Calculated properties

r²SCAN predicts that an O vacancy near the interface of monoclinic HfO2(001) on amorphous SiO2 (0.2 Å into the monoclinic HfO2 from interface 1, at a site bonded to 2 Hf + 1 Si) (remark: one site in one model; shallow levels aren't counted; the defect moves or rebonds away from this site) has a stable charge with the Fermi level at the VBM of monoclinic HfO2 of 2 e and a stable charge with the Fermi level at the CBM of monoclinic HfO2 of -1 e.